Simulation summary

[r2SCAN+rVV10] α-cristobalite SiO2(101) with 4.9 single silanols per nm², band of the O-H stretch of hydrogen-bonded OH bonded to Si (2 modes per cell) at the reacting site before the step Hf-O-H* + TiCl4 → Hf-O-TiCl3* + HCl (earlier: HfCl4 binds at O-H and loses Cl as HCl, then H2O replaces the grafted group's Cl with OH, releasing HCl (three times)), 1.6 nm² cell (remark: such values missed their lab check in r2SCAN+rVV10; rough for a hydrogen-bonded group): anharmonic wavenumber (Morse estimate) = 3072 cm-1